O⁻ production by DEA to gas-phase PdOF with PdF as the neutral fragment
functional: CCSD(T)//ωB97X-D3(BJ)
remark: not checked against measurements
thermochemical threshold at 0 K: 1.50 eV

bare Mo(110), N atom (in C8H24N4Ta; bonded to 2 C and Ta; one of 2 alike) of reacted Ta(NMe2)5 (split into C8H24N4Ta (on Mo) and C2H6N (on Mo)), coverage 0.89 per nm²
functional: RPBE ΔSCF on r2SCAN+rVV10 geometries
remark: its lab check passed, but had no case like this; other products may be lower; the hole is probably overscreened in this small cell; a charge-transfer final state, so the main line may lie higher
EB(N 1s) (EF = 0, calibrated to one experimental line): 398.06 eV

IGZO [P2/m, monoclinic], Zn_Ga–Zn_Ga complex, Ga and Zn ordered in rows, charge +1, spin 3/2, about Cs symmetry, nucleus: In with 6 O at 2.15 to 2.23 Å, 6.59 Å from the atom with the most spin
functional: hybrid DFT (HSE06)
remark: the isotropic part lacks core polarization
principal ¹¹⁵In hyperfine coupling constant of smallest magnitude: -15.3 MHz
intermediate-magnitude principal value of the ¹¹⁵In hyperfine tensor: -15.8 MHz
A(¹¹⁵In) principal value (largest in magnitude): -16.1 MHz

non-crystalline SiO2 with 4.1 surface OH groups per square nanometer, reaction [C2H2N3]* + Mo(CO)6 → [C2H2N3]Mo(CO)5* + CO at a full inhibitor layer of 1,2,4-triazole (bound by triazole + OH* → C2H2N3* + H2O; 3.4 per nm²), less one molecule per cell,, at a gas pressure of 10 Pa, in a 1.45 nm² simulation cell
functional: transition-state theory on optB88-vdW//r2SCAN+rVV10
remark: not checked against measurements; from a constrained structure, not a true saddle; one patch of a glass that a learned potential made; the slab has a lower form; with estimated vibrations
Arrhenius activation energy of the reaction from the adsorbed state at 250 °C: 1.40 eV
log10 of the rate constant from the adsorbed state in s⁻¹ at 250 °C: -1.3
log10(k_−1/s⁻¹) for the reverse step at 250 °C: 3.5
log10 of the fraction of impinging molecules that react at 250 °C: -10.6

bare W(110), HfCl4 adsorbed on a full inhibitor layer of benzaldehyde (bound by benzaldehyde → C7H5O* + ½ H2; 2.0 per nm²), less one molecule per cell,, 1.48 nm² cell
functional: transition-state theory on optB88-vdW//r2SCAN+rVV10
remark: not checked against measurements; with estimated vibrations
kB T² d ln k_des/dT for molecular desorption at 250 °C: 2.58 eV
log10 of the rate coefficient for molecular desorption in s⁻¹ at 150 °C: -12.4
log10 of the rate coefficient for molecular desorption in s⁻¹ at 250 °C: -6.5
log10 of the rate coefficient for molecular desorption in s⁻¹ at 350 °C: -2.5

SiMeCl3 adsorbed on hydroxylated monoclinic HfO2(-111), with 2.3 terminal OH and 2.3 bridging OH per nm², molecular adsorbate, areal density 0.76 nm⁻²
functional: r2SCAN+rVV10
remark: at best metastable, as a reacted form is lower in r2SCAN+rVV10
shortest interfacial Cl-Hf bond, adsorbate Cl to substrate Hf: 2.69 angstrom
shortest interfacial Si-O bond, adsorbate Si to substrate O: 1.71 angstrom
length of the shortest O-H···Cl H-bond, measured from the surface H atom to the acceptor: 2.21 angstrom
largest Si-Cl bond length change upon adsorption: 0.261 angstrom
largest Si-C bond length change upon adsorption: 0.014 angstrom
largest C-H bond length change upon adsorption: -0.004 angstrom

F⁻ attack on a Si(OSiH3)(OH)2-OSiH3 cluster representing SiO2 with Si–O bond rupture in aqueous medium, 3 additional explicit H₂O, etchant at 1 mol L⁻¹, associative reaction path
functional: DLPNO-CCSD(T)/CBS//B3LYP-D4 plus ωB97M-V/SMD solvation
remark: this method missed its lab check; the change with temperature is unreliable
log10 of the reaction rate per bond in 1/s from the Eyring equation at 80 °C with 1 M etchant: 0.4

HF* → F* + H* on Cu(111)
functional: optB88-vdW//rev-vdW-DF2
remark: the same calculation in rev-vdW-DF2 missed its lab check
activation energy from the adsorbed reactant: 0.85 eV
ETS relative to the gas-phase reactant: 0.68 eV

reaction Ru(C6H6)(chd)(g) + 24 O3(g) → Ru(s) + 12 CO2(g) + 7 H2(g) + 24 O2(g), chd: 1,3-cyclohexadiene
functional: CCSD(T) with measured sublimation enthalpies
298 K reaction enthalpy: -87.32 eV

the gas-phase ion-pair formation e⁻ + AlF2Br → AlFBr⁺ + F⁻ + e⁻
functional: PBE0-D3(BJ)//ωB97X-D3(BJ)
remark: not checked against measurements
thermochemical threshold at 0 K: 11.23 eV

non-crystalline Al2O3 carrying 7.2 OH per nm² of surface, surface O atom (bonded to 3 Al; accepting an H bond from O; 2.9 Å below the adsorbate-free surface's top heavy atom) beside intact adsorbed InMe3, areal coverage of 0.90 per square nanometer
functional: r2SCAN on r2SCAN+rVV10 geometries
remark: one small patch, and a learned potential made the glass; the surface is metastable, as it has a lower form; at best metastable, as a reacted form is lower; a bond of the surface opens
ground-state Bader charge of O: -1.63 e
O Bader charge (core-hole state, incl. hole charge): -0.93 e

Si(110), with one H on each top Si atom, C atom (in CHF2; bonded to H and 2 F, and to Si of the surface) of reacted CF2 (turned into CHF2 (with H from the slab, on Si)), coverage 0.80 per nm²
functional: r2SCAN ΔSCF on r2SCAN+rVV10 geometries
remark: not checked against measurements; other products may be lower
EB(C 1s) − EB(C 1s of C bonded to 2 F in gas-phase CF2): -5.29 eV
C 1s CLS in the initial-state approximation, relative to C bonded to 2 F in an isolated CF2 molecule: -1.50 eV
screening term in ΔEB(C 1s) relative to C bound to 2 F in CF2(g): -3.79 eV

β-silicon nitride [P63/m, hexagonal], C_N–P_Si complex, charge -1, spin 1/2, on the N site with 3 Si at a mean 1.74 Å, about Cs symmetry, nucleus: C with 1 P at 1.71 Å and 2 Si at 1.78 Å, part of the defect, 1.71 Å from the atom with the most spin
functional: PBEsol on HSE06 geometries
remark: this charge is never the stable one
isotropic ¹³C hyperfine coupling constant: -4.23 MHz
b(¹³C) (where A∥ = a + 2b): 2.19 MHz
net spin within the atom's Voronoi cell: 0.025 electrons

non-crystalline In–Ga–Zn oxide with [In]:[Ga]:[Zn] = 3:1:2, 13 O atoms (those within 4 Å of the defect) at an O vacancy (charge +2; the missing O was bonded to 1 In, 1 Ga and 2 Zn; nearest metals Zn at 2.3 Å, In at 2.7 Å, Zn at 2.7 Å, Ga at 2.9 Å and Ga at 3.3 Å)
functional: DFT (r2SCAN)
remark: not checked against measurements; a learned potential made the glass; without the cell's charged background, about 0.2 eV higher per unit of positive charge
average initial-state O 1s BE shift vs. the same atoms in the defect-free cell: 0.06 eV

Ti at the Σ5 (001) twist grain boundary in fcc Rh, area per solute atom of 0.72 nm²
functional: DFT (PBEsol)
remark: the same calculation in r2SCAN missed its lab check
E_seg at the most favorable segregation site, relative to a substitutional site in bulk Rh (negative if bound): -0.16 eV

the bcc Ta(110) / hcp Ru(0001) junction, the lowest in energy of 3 small samples, listed from the bottom up, matched at 9:11 surface cells, strained by up to 0.1%, each crystal's close-packed rows turned from the last one's by 5°, with about 25% of the atoms exchanged at random between the two interfacial planes
functional: DFT (r2SCAN)
remark: the mixing is imposed, and needn't be stable
minimum Ta–Ru separation between the underlying Ta and the overlying Ru: 2.52 angstrom